PbBr2, 2D form
functional: PET-OMAD-S (machine-learned potential)
mean 2D Young's modulus: 12.52 N/m